First-principles data

Calculations on PbO2 (Pbca) with r²SCAN yield a K0 of 105 GPa. When PbO2 (rutile type, P42/mnm) is measured, the bulk modulus is 175 GPa.
Calculations on monoclinic AlReO4 (P21/c, monoclinic) with r²SCAN yield a K0 of 271 GPa.
With r2SCAN+rVV10, we obtain for AgCd3InTeSe4 (Cm) a K0 of 49 GPa.
With PBEsol, we obtain for hexagonal copper(I) arsenide (P63/mmc, hexagonal) a K0 of 141 GPa.
With r2SCAN+D4, we obtain for orthorhombic NiTeSe (Pmn21, orthorhombic) a K0 of 68 GPa.
With r²SCAN, we obtain for orthorhombic Lu2CoRuGa2 (Pmc21, orthorhombic) a K0 of 107 GPa.
Calculations on MgZr4 (I4/m) with r²SCAN yield a K0 of 80 GPa.
Calculations on monoclinic TcP2O6 (C2/c, monoclinic) with r²SCAN yield a K0 of 44 GPa.
With r²SCAN, we obtain for Hf6In3C4 (P-6m2) a K0 of 145 GPa.
Calculations on orthorhombic K8Hg2In5VTe16 (Cmm2, orthorhombic) with r2SCAN+rVV10 yield a K0 of 22 GPa.
With r²SCAN, we obtain for tetragonal CsPt50 (I4/m, tetragonal) a K0 of 235 GPa.
With r²SCAN, we obtain for orthorhombic Sc2O2Se (Pnma, orthorhombic) a K0 of 109 GPa.
Calculations on tetragonal SrPd2As2 (I4/mmm, tetragonal) with r²SCAN yield a K0 of 90 GPa.
Calculations on monoclinic Ta7Se2S (C2/m, monoclinic) with r2SCAN+rVV10 yield a K0 of 119 GPa.
With r²SCAN, we obtain for Al3TaN4 (P3m1) a K0 of 235 GPa.
With r2SCAN+D4, we obtain for trigonal Li7Pt2Bi3 (P-3m1, trigonal) a K0 of 50 GPa.